When a surface W atom (bonded to H and 10 W, and to C and Si of the adsorbate; 0.1 Å above the adsorbate-free surface's top heavy atom) beside reacted SiMe2(NMe2)2 (split into C5H15N2Si (on W) and CH3 (on W)) on clean W(110) surface (coverage 0.88 per nm²) is calculated with r2SCAN on r2SCAN+rVV10 geometries (remark: other products may be lower), the W Bader charge (ground state) is 0.11 e and the Bader charge of W with the core hole (hole charge included) is -0.49 e.

When a nearest-neighbor N$_\text{Se}$–N$_\text{Se}$ pair in 2H-WSe$_{2}$ (2H polytype, at the measured lattice, charge 0, atom: W with 2 N at 2.00 Å and 4 Se at 2.56 to 2.59 Å, 2.0 Å from the defect) is calculated with r²SCAN, the net Bader charge on W in the ground state is 1.55 e and the defect-induced change in the Bader charge on tungsten is 0.45 e.

When C on S's site next to interstitial H in 2H-WS2 (P63/mmc) (2H polytype, at the measured lattice, charge -1) is calculated with r²SCAN, the 3-atom average of the W net atomic charge (Bader) at 2.5 Å from the defect center is 1.43 e, the 6-atom average of the S net atomic charge (Bader) at 3.1 Å from the defect center is -0.71 e, the Bader charge of one S atom 3.3 Å from the defect center is -0.69 e, the Bader charge of one S atom 3.4 Å from the defect center is -0.69 e, the 2-atom average of the S net atomic charge (Bader) at 3.5 Å from the defect center is -0.69 e and the Bader charge of one W atom 4.0 Å from the defect center is 1.37 e.

When a W atom (bonded to 3 O at 2.05 to 2.38 Å and 8 W at 2.63 to 3.29 Å; in the electrode's outer plane) in a stack of W(110)/amorphous Al$_{2}$O$_{3}$/W(110) with an excess of 6.2 O atoms nm⁻² is calculated with r²SCAN (remark: one small model of the interface; the stack has a lower, rebuilt form), the W Bader charge (ground state) is 0.70 e.

When a W atom (in F4HW; bonded to H and 4 F, and to 2 O of the surface) of the adsorbed product of the step O-WF5* + Si2H6 → O-WHF4* + SiH2(SiH3)F (earlier: WF6 binds at O-H and loses F as HF) on α-cristobalite SiO2(101) with 4.9 single silanols per nm² (coverage 0.61 per nm²) is calculated with r2SCAN on r2SCAN+rVV10 geometries (remark: the product may have lower forms), the W Bader charge (ground state) is 3.06 e.

We ran r²SCAN on tungsten diffusion by exchange with a vacancy in Mo$_{2}$C (Pbcn) (on Mo's site, paired with a vacancy of Mo, axes a < c < b) and found that its net Bader charge of the W atom in the transition state is 0.97 e, its W magnetic moment at the saddle point is 0.0 μB, its V$_{rel}$ (saddle point) is -2.1 Å^3, its shortest W-C interatomic distance at the saddle point is 2.06 angstrom and its shortest W-Mo interatomic distance at the saddle point is 2.54 angstrom.

We ran r2SCAN+rVV10 on single tungsten adatom on suspended monolayer WSe$_{2}$ (1H polytype) without defects (where it lands) and found that its q$_{Bader}$(W) is 0.42 e, its local magnetic moment on the W atom from Hirshfeld partitioning is 4.31 μB, its total spin moment of the cell is 6 μB, its shortest tungsten–selenium distance is 2.57 angstrom and its minimum W-W distance is 3.26 angstrom.

When a W atom (bonded to 14 W at 2.69 to 3.18 Å; 4.4 Å into the electrode from the electrode's outer plane) in a stack of (010)-oriented monoclinic HfO$_{2}$ between (110)-oriented tungsten electrodes with an additional 5.6 oxygen atoms per square nanometre is calculated with r²SCAN (remark: one small model of the interface), the W Bader charge (ground state) is 0.03 e.

When one W adatom on unsupported monolayer graphene bearing a divacancy in the 555-777 configuration (where it lands) is calculated with r2SCAN+rVV10, the q$_{Bader}$(W) is 1.54 e, the local magnetic moment on the W atom from Hirshfeld partitioning is 0.44 μB, the total spin moment of the cell is 0 μB and the shortest tungsten–carbon distance is 1.93 angstrom.

We ran r²SCAN on W migration by the vacancy mechanism in TaSi2 (P6222) (on Ta's site, paired with a vacancy of Ta) and found that its net atomic charge of W from Bader analysis, lowest-energy state is 0.17 e, its magnetic moment of W in the lowest-energy state is 0.0 μB, its defect-induced volume change upon relaxation, lowest-energy state is -7.8 Å^3, its shortest W-Si distance in the lowest-energy state is 2.56 angstrom and its shortest W-Ta distance in the lowest-energy state is 3.22 angstrom.

When W interstitial in a-MoN (relaxed from the largest voids, mean over sites) is calculated with r²SCAN (remark: a learned potential made the glass), the Bader charge of W at the transition state of the easiest hop is 1.59 e, the Bader volume of W at the saddle point of the lowest-barrier hop is 13.3 Å^3, the local magnetic moment of W at the transition state of the lowest-barrier jump is 0.0 μB and the W nearest-neighbor distance in the transition state of the easiest hop is 1.93 angstrom.

We ran r²SCAN on W interstitial in a-Ta$_{4}$N (relaxed from the largest voids, mean over sites) (remark: a learned potential made the glass) and found that its Bader charge of W at the transition state of the easiest hop is -0.38 e, its Bader volume of W at the saddle point of the lowest-barrier hop is 19.6 Å^3, its local magnetic moment of W at the transition state of the lowest-barrier jump is 0.0 μB and its W nearest-neighbor distance in the transition state of the easiest hop is 2.24 angstrom.